Computed values

| formula | space group | case | method | remark | result |
|---|---|---|---|---|---|
| MgNiFe4O8 | R3m | -2.4% biaxial strain in the (0001) plane, other dimensions held | DFT (PBEsol) | not the ground state; doubtful: the cells may be in different spin or electronic states, so their differences needn't come from the stated change | DOS near E<sub>F</sub> (about ±0.4 eV) 0.598 states/eV per atom; near-E<sub>F</sub> spin polarization -93.89 %; largest on-site spin moment 3.280 Bohr magnetons; strain energy per atom 17.70 meV per atom; ⟨σ<sub>∥</sub>⟩ (tension positive) -12.30 GPa |
| triclinic NaNbOH<sub>3</sub> | P-1 | at 6 GPa | RPBE | - | DOS near E<sub>F</sub> (about ±0.4 eV) 0.230 states/eV per atom |
| trigonal PbTaCSn | P3m1 | - | r²SCAN+rVV10 | - | DOS near E<sub>F</sub> (about ±0.4 eV) 0.501 states/eV per atom |
| hexagonal VMnFe<sub>4</sub> | P-6m2 | (0001) in-plane biaxial strain of +1.5% | DFT (PBEsol) | doubtful: the average over energy may be far from the value at the Fermi level itself, and can even change the other way | DOS near E<sub>F</sub> (about ±0.4 eV) 1.359 states/eV per atom; near-E<sub>F</sub> spin polarization -0.57 % |